r2SCAN gives an In atom (with a share of the trapped electrons; neighbours O at 2.06, 2.14, 2.21 and 2.24 Å; nearest metal Zn at 2.73 Å; 5.04 Å from the defect) at interstitial H (charge -1; as a hydroxyl; nearest metals Zn at 2.3 Å, Zn at 2.4 Å, Zn at 2.7 Å, In at 2.7 Å and In at 3.0 Å) in a-InZnO (In:Zn = 2:1) (remark: a learned potential made the glass; it may ionize in a larger cell; metals trap two of the electrons, and in HSE06 such forms are almost never as stable as charge +1) a gain of s electrons in the atom's sphere (relative to the same atom without the defect) of 0.10.
r2SCAN gives a Ga atom (with a share of the trapped electrons; neighbours O at 1.83, 1.89 and 1.91 Å; nearest metal Ga at 2.44 Å; 1.66 Å from the defect) at an O vacancy (charge 0; the missing O was bonded to 2 In and 2 Ga; nearest metals Ga at 1.7 Å, Ga at 1.8 Å, In at 2.0 Å, In at 2.4 Å and In at 3.5 Å) in amorphous phase of In-Ga-Zn-O with 3:2:1 cation stoichiometry (remark: a learned potential made the glass; includes a lasting rearrangement of the glass) a gain of s electrons in the atom's sphere (relative to the same atom without the defect) of 0.08.
r2SCAN predicts that a Ga atom (with a share of the trapped electrons; neighbours O at 1.87, 1.89 and 1.93 Å; nearest metal In at 2.69 Å; 1.6 Å from the defect) at an O vacancy (charge 0; the missing O was bonded to 1 In and 2 Ga; nearest metals Ga at 1.6 Å, In at 1.7 Å, Ga at 2.8 Å, Ga at 3.2 Å and Ga at 3.6 Å) in amorphous phase of In-Ga-Zn-O with 2:3:1 cation stoichiometry (remark: a learned potential made the glass; includes a lasting rearrangement of the glass) has a gain of s electrons in the atom's sphere (relative to the same atom without the defect) of 0.09.
r2SCAN gives an In atom (with a share of the trapped electrons; neighbours O at 2.05, 2.20 and 2.29 Å; H at 1.79 Å; nearest metal In at 2.85 Å; 1.79 Å from the defect) at an O vacancy with one H 2.9 Å away (charge -1; as H on metal; the missing O was bonded to 3 In; the metals nearest to the vacant site are In at 1.9 Å, In at 1.9 Å, In at 2.0 Å, Zn at 2.9 Å and Ga at 3.5 Å) in amorphous InGaZnO4 cooled from the melt at 3 K/ps (remark: a learned potential made the glass; metals trap two of the electrons, and in HSE06 such forms are almost never as stable as charge +1; includes a lasting rearrangement of the glass) a gain of s electrons in the atom's sphere (relative to the same atom without the defect) of 0.10.
r2SCAN gives a Ga atom (with a share of the trapped electrons; neighbours O at 1.89, 1.93 and 1.96 Å; H at 2.13 Å; nearest metal Ga at 2.51 Å; 1.59 Å from the defect) at an O vacancy holding one H (charge -1; as H on metal; the missing O was bonded to 3 Ga; nearest metals Ga at 1.6 Å, Ga at 2.1 Å, Ga at 2.2 Å, Zn at 3.2 Å and Ga at 3.6 Å) in a-GaZnO (Ga:Zn = 5:1) (remark: a learned potential made the glass; metals trap two of the electrons) a gain of s electrons in the atom's sphere (relative to the same atom without the defect) of 0.07.
r2SCAN predicts that a Ga atom (with a share of the trapped electrons; neighbours O at 1.90, 1.92 and 1.92 Å; nearest metal Ga at 2.60 Å; 2.77 Å from the defect) at an O vacancy holding one H (charge -1; as H on metal; the missing O was bonded to 1 In and 2 Ga; nearest metals Ga at 1.8 Å, Ga at 2.0 Å, In at 2.4 Å, Ga at 2.8 Å and In at 3.1 Å) in a-InGaO (In:Ga = 2:1) (remark: a learned potential made the glass; it may ionize in a larger cell; metals trap two of the electrons, and in HSE06 such forms are almost never as stable as charge +1) has a gain of s electrons in the atom's sphere (relative to the same atom without the defect) of 0.15.
r2SCAN predicts that an In atom (with a share of the trapped electrons; neighbours O at 2.06, 2.14 and 2.21 Å; nearest metal In at 2.94 Å; 1.52 Å from the defect) at an O vacancy with one H 2.8 Å away (charge -1; as H on metal; the missing O was bonded to 3 In; the metals nearest to the vacant site are In at 1.5 Å, In at 1.9 Å, In at 2.3 Å, In at 2.8 Å and In at 3.4 Å) in a-InZnO (In:Zn = 5:1) (remark: a learned potential made the glass; metals trap two of the electrons, and in HSE06 such forms are almost never as stable as charge +1) has a gain of s electrons in the atom's sphere (relative to the same atom without the defect) of 0.13.
r2SCAN gives a Zn atom (with a share of the trapped electrons; neighbours O at 1.95, 1.98 and 2.06 Å; nearest metal In at 2.75 Å; 2.77 Å from the defect) at interstitial H (charge -1; as a hydroxyl; nearest metals Zn at 2.4 Å, Zn at 2.5 Å, Zn at 2.8 Å, Zn at 2.8 Å and Zn at 2.8 Å) in a-InZnO (In:Zn = 1:1) (remark: a learned potential made the glass; it may ionize in a larger cell; metals trap two of the electrons, and in HSE06 such forms are almost never as stable as charge +1) a gain of s electrons in the atom's sphere (relative to the same atom without the defect) of 0.05.
r2SCAN gives a Zn atom (with a share of the trapped electrons; neighbours O at 1.93, 1.95 and 2.08 Å; nearest metal Zn at 2.44 Å; 1.69 Å from the defect) at an O vacancy with one H 3.7 Å away (charge -1; as H on metal; the missing O was bonded to 4 Zn; the metals nearest to the vacant site are Zn at 1.3 Å, Zn at 1.7 Å, Zn at 1.7 Å, Zn at 2.8 Å and In at 3.3 Å) in a-InZnO (In:Zn = 1:3) (remark: a learned potential made the glass; it may ionize in a larger cell; metals trap two of the electrons, and in HSE06 such forms are almost never as stable as charge +1; includes a lasting rearrangement of the glass) a gain of s electrons in the atom's sphere (relative to the same atom without the defect) of 0.08.
r2SCAN predicts that a Zn atom (with a share of the trapped electrons; neighbours O at 1.97, 2.03 and 2.09 Å; nearest metal Ga at 2.43 Å; 1.87 Å from the defect) at an O vacancy with one H 2.8 Å away (charge -1; as H on metal; the missing O was bonded to 2 Ga and 1 Zn; the metals nearest to the vacant site are Ga at 1.5 Å, Zn at 1.9 Å, Ga at 2.1 Å, Zn at 3.3 Å and Ga at 3.4 Å) in amorphous Ga-Zn oxide (Ga:Zn = 1:1) (remark: a learned potential made the glass; metals trap two of the electrons) has a gain of s electrons in the atom's sphere (relative to the same atom without the defect) of 0.09.